Simulation summary

Compound, Space group, System, Theory, Remark, Result
AlN, -, 2D sheet, PBE, -, lattice parameter a 3.135 Å; mean nearest-neighbor separation 1.810 Å; thickness between the outermost atoms 0.000 Å; shortest center-to-vertex distance in the Al coordination polyhedron 1.810 Å; longest Al–neighbour distance in the first coordination sphere 1.810 Å
KNaAl2Te4, I422, -3% uniaxial strain along [001], PET-OMAD-S (machine-learned potential), -, atomic volume 29 Å³ per atom
Sn2PbSi5, Cmm2, "biaxial ε∥ = +1%, (001) plane", PBEsol, -, atomic volume 26 Å³ per atom
Hf4AlN3, P63/mmc, "biaxial ε∥ = +1%, (0001) plane", PBEsol, -, density of electronic states g(E) within roughly 0.4 eV on either side of the Fermi level 0.226 states/eV per atom; strain energy 3.178 meV per atom; mean in-plane normal stress in the tension-positive convention 3.938 GPa
MnNbS4, P-6m2, -, r2SCAN, not the ground state, net magnetization 0.6 μ_B/atom
rhombohedral CsGeBr3, R3m, shear strain of +2.25% between the [0001] and [11-20] directions, PBEsol, -, mean nearest-neighbor separation 2.866 Å; shortest center-to-vertex distance in the Ge coordination polyhedron 2.599 Å; longest Ge–neighbour distance in the first coordination sphere 2.945 Å
NbSn3O8, R-3m, 2.5 GPa, SevenNet-0 (machine-learned potential), -, atomic volume 11 Å³ per atom
ordered In0.5Ga0.5Sb0.25P0.75, Cmm2, shear strain of +3.6% between the [100] and [010] directions, PBE+D3, -, strain energy 2.336 meV per atom; shear stress τ 0.808 GPa
Bi7Sb, R3m, +1% strain applied along the [0001] axis, PBE, -, atomic volume 37 Å³ per atom
ordered Na0.5Li0.5NbO3, R3, -1.5% strain applied along the [0001] axis, PBE, -, harmonic mean of the directional hole effective masses 2.977 m_e; strain energy 1.520 meV per atom; stress along the uniaxial loading direction (positive for tension) -2.488 GPa
ordered W0.25Mo0.75, R-3m, -1.2% strain applied along the [1-100] axis, PBE, -, density of electronic states g(E) within roughly 0.2 eV on either side of the Fermi level 0.583 states/eV per atom; mean Fermi speed 7.388 10⁵ m/s; strain energy 2.391 meV per atom; stress along the uniaxial loading direction (positive for tension) -3.862 GPa
ordered Ta0.5Nb0.5As0.5P0.5, Cm, "biaxial ε∥ = -0.75%, (010) plane", SevenNet-l3i5 (machine-learned potential), -, atomic volume 17 Å³ per atom
SnBiF, P-6m2, -, PBEsol, -, atomic volume 21 Å³ per atom
HfSn3Se6S2, -, "2D sheet, in-plane εxx = εyy = -0.75%", r2SCAN, -, electron effective mass 0.31 m_e
ordered Hf0.25Zr0.75O2, P-4m2, +2.4% axial strain along [110] at fixed cross-section, PET-OMat-S (machine-learned potential), -, strain energy 8.687 meV per atom; stress along the uniaxial loading direction (positive for tension) 9.909 GPa
TaVN2, P-6, -, optB88-vdW, doubtful, density of electronic states g(E) within roughly 0.4 eV on either side of the Fermi level 0.233 states/eV per atom